Task: estimate the r²SCAN+rVV10 result for monoclinic P21/c Hf₀.₅Zr₀.₅O₂ with 6.25% cation-site Y doping and 1.56% of O sites vacant for charge compensation (in-plane cell vectors of the polar phase's (001) plane scaled by -3% biaxial strain, own orientation of lowest energy, one special quasi-random Hf₁₅Zr₁₅Y₂O₆₃ cell).
Answer: effective coordination number (ECN) of Y 6.7, average length of bonds to Y 2.234 Å, effective coordination number (ECN) of Hf 6.5, average length of bonds to Hf 2.096 Å, effective coordination number (ECN) of Zr 6.5 and average length of bonds to Zr 2.109 Å